Simulation summary

a-InGaZnO (In:Ga:Zn = 3:1:1), O atom (bonded to 3 In and 1 Zn; 3.84 Å from the defect) at an O vacancy holding one H (charge +1; as H on metal; the missing O was bonded to 1 In and 3 Zn; nearest metals In at 2.0 Å, Zn at 2.1 Å, Zn at 2.2 Å, Zn at 2.7 Å and Zn at 3.2 Å) by LAK on r2SCAN geometries (remark: such values missed their lab check; a learned potential made the glass) => C_Q (e²qQ/h) of ¹⁷O -3.05 MHz
amorphous InGaZnO4 of low density (5.53 g/cm³), O atom (bonded to 3 Ga; 2.60 Å from the defect) at interstitial H (charge -1; as a hydroxyl; nearest metals Zn at 2.5 Å, Ga at 2.6 Å, In at 2.7 Å, Zn at 2.8 Å and Ga at 3.0 Å) by HSE06 on r2SCAN geometries (remark: such values missed their lab check; a learned potential made the glass; the structure isn't a minimum in HSE06; metals trap two of the electrons, and in HSE06 such forms are almost never as stable as charge +1; includes a lasting rearrangement of the glass) => C_Q (e²qQ/h) of ¹⁷O 4.73 MHz
gas-phase reaction [Y(NHtBu)3]2 → 2 Y(NHtBu)3 by ωB97M(2)//PBE0-D3(BJ) (remark: not checked against measurements) => dissociation enthalpy at 298 K 255.4 kJ mol⁻¹
gaseous CH2=C=O⁻, doublet, anion of: ketene by ωB97X-D3(BJ) (remark: the ion is at best metastable) => r_min(C–H bond) 1.083 Å, longest C–H bond length 1.097 Å, C–C interatomic distance 1.366 Å, C-O bond distance 1.232 Å
the aqueous cleavage of the Si-C bond of Si(OH)3-CH2SiH3 (a cluster model of SiC or SiCO) by HF2⁻, 6 further explicit waters, etchant at 1 mol/L, associative path by r2SCAN-D4/SMD//B3LYP-D4 (remark: this method missed its lab check) => Gibbs free energy of association of the separated reactants into the reactant complex at 25 °C 3.9 kJ mol⁻¹, first transition-state free energy referenced to the reactants at infinite separation (silicon–fluorine bond formation, 25 °C) 62.0 kJ mol⁻¹, G_rel of the intermediate (adduct, 25 °C, separated reactants as reference) 43.7 kJ mol⁻¹, second transition-state free energy at 25 °C for silicon–carbon bond cleavage with 3 hydrogen transfers, referenced to infinitely separated reactants 139.6 kJ mol⁻¹, Gibbs free energy of the product complex relative to the separated reactants at 25 °C -85.1 kJ mol⁻¹
the gas-phase reaction Zr(N(CH3)2)4 + SiH3NHSiH3 → Zr(N(SiH3)2)(N(CH3)2)3 + HN(CH3)2, second reactant: a molecular model of an imide bridge; surface modeled: silicon nitride by ωB97X-D3(BJ) => ΔS_rxn at 298 K and 1 bar -19.7 J/(mol K), zero-point energy difference (products minus reactants) 8.1 kJ mol⁻¹
the reaction RuH(PF3)2* → RuH(PF3)* + PF3* on Al-terminated RuAl(100) by harmonic transition-state theory on rev-vdW-DF2 (remark: this method missed its lab check on barriers; an adsorbate has partly split; only an estimate, as no saddle converged) => common logarithm of the rate constant of the back reaction in s⁻¹ per site, at 300 °C and unit coverages -2.0
isolated neutral F–Ar diatomic system, lowest electronic state found, spin-unrestricted by scalar-relativistic MP2 (remark: unlike r2SCAN's) => net number of unpaired electrons at 0.1 Å 3
CH3C* → CH2C* + H* on the Si-terminated NiSi2(111) surface by rev-vdW-DF2 (remark: this method missed its lab check) => reaction barrier measured from the adsorbed reactant 0.97 eV
MoCp(CO)2(NO) adsorbed on Mo(110) precovered with 11.4 O per nm², 1.75 nm² cell by RPBE//rev-vdW-DF2 (remark: the same calculation in rev-vdW-DF2 missed its lab check on clean surfaces; the layer rearranges into a higher form than its reference, and a lower one may exist; the layer has a lower arrangement that the search missed) => E_ad (negative = bound) -0.09 eV
monoclinic hafnium oxide (P2_1/c, No. 14), complex of substitutional In on the Hf site and substitutional N on the O site, charge +3, at a 3-fold site of O, C1 symmetry, local vibrational mode: the highest of 2 by PBEsol at r2SCAN's lattice (remark: its lab check passed, but had no case like this) => wave number within the harmonic approximation 1100 cm⁻¹
AuGa2 (Fm-3m) by r2SCAN with spin–orbit coupling + Boltzmann transport (remark: the same calculation in r2SCAN missed its lab check) => phonon-limited electron mean free path at 295 K, calculated as ρλ divided by the phonon-limited resistivity 10.2 nm, electronic mean free path at 295 K, weighted by contribution to the current 10.9 nm
the gas-phase dissociative ionization e⁻ + SiHF2 → SiHF⁺ + F + 2 e⁻ by CCSD(T)//ωB97X-D3(BJ) (remark: not checked against measurements) => 0 K thermochemical limit for the reaction 14.68 eV
SrAg2Si2 (I4/mmm, No. 139) by LAK (remark: not checked against measurements) => A_FS (sum of spin-up and spin-down) 19.8 Å⁻², average Fermi velocity 8.94 ×10⁵ m/s, DOS at E_F 0.280 states/(eV atom)
pristine W(110), (cyclopentadienyl)tris(dimethylamido)hafnium adsorbed on a full inhibitor layer of diethyl sulfide (bound by Et2S → C2H5S* + C2H5*; 2.7 per nm²), less one molecule per cell,, 1.48 nm² cell by rev-vdW-DF2//r2SCAN+rVV10 (remark: not checked against measurements; the inhibitors move aside, over an unknown barrier) => energy change on adsorption of the intact molecule (negative if bound) -0.93 eV
aqueous cleavage of the In-O bond of In(OH)2(H2O)-OSn(OH)3 (a cluster model of an oxide of In, Ga, Zn or Sn, such as IGZO or ITO) by water, 3 further explicit waters, in pure water, hydrolysis by LC-ωPBE-D3(BJ)/SMD//B3LYP-D4 (remark: this method missed its lab check; the change with temperature is unreliable; the metal has fewer neighbors than in many solids, so may react far more easily than its film; the metal may hold too few waters; ωB97M-V's barriers on metals are below measured ones; forms with a further bridge, which can be much lower, were left out) => per-bond log10 TST rate (rate in s⁻¹) in water alone at T = 80 °C 7.3, per-bond log10 TST rate (rate in s⁻¹) in water alone at T = 160 °C 8.0